Calculated properties

formula, symmetry, system, functional, remark, result
CH₂CHNH adsorbed on the Al/Ni-terminated NiAl(110) surface, -, -, rev-vdW-DF2, this method missed its lab check, "ΔE_form with CH₄, NH₃ and H₂ gases as the energy reference 2.07 eV"
amorphous Si3N4 with 4.3 NH2 and 4.3 NH per nm², -, "full inhibitor layer of hexanethiol (bound by HexSH → C6H13S* + H*, opening a bond of the surface), 1.16 nm² cell, 2.6 molecules per nm²", r2SCAN+rVV10, one patch of a glass that a learned potential made; sensitive to the site; the slab has a lower form; this layer may not form, "highest occupied Kohn-Sham eigenvalue of the slab, measured from the vacuum level -4.39 eV; slab CBM vs. vacuum -0.58 eV"
tetragonal (P42/nmc) ZrO2 with La on 6.25% of the cation sites and compensating vacancies on 1.56% of the O sites, -, "clamped to the polar phase's (001) plane at -1% biaxial strain, in its own lowest orientation, one quasi-random Zr30La2O63 cell", DFT (r2SCAN), not checked against measurements, shortest lattice parameter of the pseudocubic cell 5.048 Å; bpc (apc ≤ bpc ≤ cpc) 5.154 Å; long-axis lattice parameter of the pseudocubic cell 5.264 Å
B-niobium pentoxide, -, P interstitial, DD-RSH-CAM, a lower state may be missing; this method missed its lab check, (4+/2+) thermodynamic transition level above the valence band edge 4.38 eV; (4+/2+) thermodynamic transition level below the conduction band edge 0.59 eV; (2+/1+) thermodynamic transition level above the valence band edge 4.39 eV; (2+/1+) thermodynamic transition level below the conduction band edge 0.58 eV
one Fe atom on a substrate-free 1T-PtS₂ single layer with an isolated S vacancy in the upper atomic plane of S, -, -, RPBE on r2SCAN+rVV10 geometries, the same calculation in r2SCAN+rVV10 missed its lab check; a lower state that displaces an atom of the sheet isn't counted, "binding energy at the most stable site, relative to the free atom (positive = bound) 3.22 eV; most favourable site energy, adatom on the perfect sheet taken as zero -1.57 eV"
amorphous In-Ga-Zn oxide (In:Ga:Zn = 3:1:1), -, "O atom (bonded to 1 In and 3 Zn at 1.92 to 2.14 Å), defect-free, quenched sample 1", r2SCAN with semicore states, such values missed their lab check; a learned potential made the glass, ¹⁷O QCC (C_Q) 0.92 MHz
diamond cubic Si, Fd-3m, "vacancy of Si, charge +1, spin 1/2, about D2d symmetry, nucleus: Si with 4 Si at 2.35 to 2.41 Å, 2.39 Å from the atom with the most spin, mean of 4 alike", hybrid DFT (HSE06), the ground state is unsure; may not be the lowest state of this charge; not fully relaxed; not the lowest state that a search found; the isotropic part lacks core polarization, Si-29 contact hyperfine constant 3.68 MHz; anisotropic ²⁹Si hyperfine constant b (A∥ = a + 2b) 0.89 MHz
"dried amorphous SiO2, with strained, exposed Si and 1.4 free OH per nm²", -, "C atom (in C3H6O; bonded to 3 H and C; 0.2 Å above the adsorbate-free surface's top heavy atom) of reacted acetone (inserted into a surface Si-O bond), coverage 0.69 per nm²", r2SCAN ΔSCF on r2SCAN+rVV10 geometries, "its lab check passed, but had no case like this; one small patch, and a learned potential made the glass; the surface is metastable, as it has a lower form; other products may be lower", "C 1s core ionization energy (relative to the vacuum level of the surface with no adsorbate, calibrated using one experimental peak) 290.54 eV"
HZO (HfZrO₄), Pc, "hafnium–oxygen divacancy, polar orthorhombic polymorph, (001) planes occupied alternately by hafnium and zirconium, defect of net charge -2 at the oxygen position 2.04 to 2.13 Å from 2 Hf and 2.17 Å from 1 Zr", DFT (r2SCAN), such values missed their lab check, "initial-state shift in O 1s core-electron binding energy (ΔCEBE) from its perfect-crystal value, for a single atom 3.8 Å from the defect center -0.25 eV"
splitting of a free W(CF₃)Cl₅ molecule into neutral W(CF₃)Cl₄ and Cl fragments, -, -, PBE0-D3(BJ)//ωB97X-D3(BJ), not checked against measurements, bond dissociation energy at 0 K 2.22 eV
bare wurtzite ZnO(10-10), -, "ordered monolayer of the phosphonic acid C12H27O3P (R-PO(OH)2 → RPO3H* + H*, R = dodecyl, H* on a surface anion)", optB88-vdW on rev-vdW-DF2 geometries, "not checked against measurements; a small difference, which magnifies errors; at one density or more, protons moved, so the layer isn't quite the equation's product", ΔE_rxn per additional molecule for a coverage change from 2.39 to 2.98 nm⁻² (exothermic if negative) -3.9 eV
bilayer of WSSe (S-W-Se from the bottom) in AbA AbA stacking, -, "stacking listed bottom to top, anions in uppercase", optB86b-vdW, not checked against measurements; sensitive to the choice of valence shells, relative energy with respect to AbA BcB stacking 71.63 meV per unit cell; interlayer separation measured between the facing planes of atoms 3.718 Å